First-principles data

crystal; space group; case; theory; remark; result
trigonal ScZr₂HgB₅ (scandium zirconium mercury boride); P3̄m1, #164; -; DFT (r2SCAN); -; "Wulff-averaged surface energy 1.40 J/m²; fractional area of the dominant set of symmetry-equivalent faces on the Wulff polyhedron 61 %; degree of flatness of the equilibrium particle shape 3.56; crystal elongation from the Wulff construction 1; E_form (5 nm NP) -0.722 eV atom⁻¹"
monoclinic SnB₄O₇; P2/c, #13; -; DFT (r2SCAN); -; "Wulff-averaged surface energy 0.25 J/m²; fractional area of the dominant set of symmetry-equivalent faces on the Wulff polyhedron 49 %; degree of flatness of the equilibrium particle shape 2.53; crystal elongation from the Wulff construction 1.13; Wulff crystal sphericity 0.76; E_form (5 nm NP) -2.293 eV atom⁻¹"
tetragonal CsHf₁₀RhZn₃Bi₄; P4mm, #99; -; r2SCAN+rVV10; -; "Wulff-averaged surface energy 0.66 J/m²; fractional area of the dominant set of symmetry-equivalent faces on the Wulff polyhedron 61 %; degree of flatness of the equilibrium particle shape 3.28; crystal elongation from the Wulff construction 1; Wulff crystal sphericity 0.72; E_form (5 nm NP) -0.148 eV atom⁻¹"
monoclinic Ca₂Ni₃O₈ (calcium nickel oxide); C2/m, #12; -; r2SCAN+U+rVV10; -; "Wulff-averaged surface energy 1.46 J/m²; fractional area of the dominant set of symmetry-equivalent faces on the Wulff polyhedron 39 %; degree of flatness of the equilibrium particle shape 1.04; crystal elongation from the Wulff construction 1.21; Wulff crystal sphericity 0.92; E_form (5 nm NP) -1.451 eV atom⁻¹"
Cd3Al7B12; P-6m2; -; DFT (r2SCAN); -; "Wulff-averaged surface energy 0.60 J/m²; fractional area of the dominant set of symmetry-equivalent faces on the Wulff polyhedron 62 %; degree of flatness of the equilibrium particle shape 4.64"
rhombohedral ScAlF₆ (scandium aluminum fluoride); R3̄, #148; -; DFT (r2SCAN); -; "Wulff-averaged surface energy 0.86 J/m²; fractional area of the dominant set of symmetry-equivalent faces on the Wulff polyhedron 62 %; degree of flatness of the equilibrium particle shape 1; crystal elongation from the Wulff construction 1.04; Wulff crystal sphericity 0.90; E_form (5 nm NP) -3.975 eV atom⁻¹"
In2Se5; P212121; -; r2SCAN+rVV10; -; "Wulff-averaged surface energy 0.31 J/m²; fractional area of the dominant set of symmetry-equivalent faces on the Wulff polyhedron 47 %; degree of flatness of the equilibrium particle shape 1.75; crystal elongation from the Wulff construction 1.23; Wulff crystal sphericity 0.84; E_form (5 nm NP) -0.372 eV atom⁻¹"
trigonal Hf₅BN₃; P3m1, #156; -; DFT-PBEsol; -; "Wulff-averaged surface energy 1.82 J/m²; fractional area of the dominant set of symmetry-equivalent faces on the Wulff polyhedron 94 %; degree of flatness of the equilibrium particle shape 1; crystal elongation from the Wulff construction 1.05; Wulff crystal sphericity 0.83; E_form (5 nm NP) -1.205 eV atom⁻¹"
cubic K₂LiCrF₆ (potassium lithium chromium fluoride); Fm3̄m, #225; -; r2SCAN+U; -; "Wulff-averaged surface energy 0.50 J/m²; fractional area of the dominant set of symmetry-equivalent faces on the Wulff polyhedron 58 %; degree of flatness of the equilibrium particle shape 1; crystal elongation from the Wulff construction 1; Wulff crystal sphericity 0.94; E_form (5 nm NP) -3.132 eV atom⁻¹"
trigonal Sc₁₀C₅Sb₄HF; P3m1, #156; -; DFT (r2SCAN); -; "Wulff-averaged surface energy 0.60 J/m²; fractional area of the dominant set of symmetry-equivalent faces on the Wulff polyhedron 65 %; degree of flatness of the equilibrium particle shape 3.48; crystal elongation from the Wulff construction 1; Wulff crystal sphericity 0.68; E_form (5 nm NP) -0.959 eV atom⁻¹"
tetragonal Tl₂NpO₄ (thallium neptunium oxide); I4/mmm, #139; -; DFT (r2SCAN); -; "Wulff-averaged surface energy 0.22 J/m²; fractional area of the dominant set of symmetry-equivalent faces on the Wulff polyhedron 71 %; degree of flatness of the equilibrium particle shape 4.82; crystal elongation from the Wulff construction 1; E_form (5 nm NP) -2.080 eV atom⁻¹"
orthorhombic ZnSb₂O₄; Pnma, #62; -; r2SCAN+rVV10; -; "Wulff-averaged surface energy 0.49 J/m²; fractional area of the dominant set of symmetry-equivalent faces on the Wulff polyhedron 49 %; degree of flatness of the equilibrium particle shape 1.05; crystal elongation from the Wulff construction 2.1; E_form (5 nm NP) -1.409 eV atom⁻¹"
BaCu2O2; I41/amd; face: (1 1 6); DFT (r2SCAN); -; "Wulff-averaged surface energy 0.71 J/m²; fractional area of the dominant set of symmetry-equivalent faces on the Wulff polyhedron 33 %; degree of flatness of the equilibrium particle shape 1; crystal elongation from the Wulff construction 1; Wulff crystal sphericity 0.94; E_form (5 nm NP) -1.402 eV atom⁻¹"
ZrTa2; P63/mmc; -; DFT (r2SCAN); -; "Wulff-averaged surface energy 2.16 J/m²; fractional area of the dominant set of symmetry-equivalent faces on the Wulff polyhedron 36 %; degree of flatness of the equilibrium particle shape 1; crystal elongation from the Wulff construction 1.05; Wulff crystal sphericity 0.97; E_form (5 nm NP) 0.391 eV atom⁻¹"
trigonal Hf₃TaWSi₃N; P3̄1m, #162; -; DFT (r2SCAN); -; "Wulff-averaged surface energy 2.30 J/m²; fractional area of the dominant set of symmetry-equivalent faces on the Wulff polyhedron 24 %; degree of flatness of the equilibrium particle shape 1; crystal elongation from the Wulff construction 1; Wulff crystal sphericity 0.96; E_form (5 nm NP) -0.739 eV atom⁻¹"
trigonal Na₂Tb₃Mg₂B₄ (sodium terbium magnesium boride); P3̄m1, #164; -; r2SCAN+rVV10; with most of the surface rearranged; "Wulff-averaged surface energy 0.74 J/m²; fractional area of the dominant set of symmetry-equivalent faces on the Wulff polyhedron 48 %; degree of flatness of the equilibrium particle shape 2.17; crystal elongation from the Wulff construction 1; Wulff crystal sphericity 0.84; E_form (5 nm NP) -0.196 eV atom⁻¹"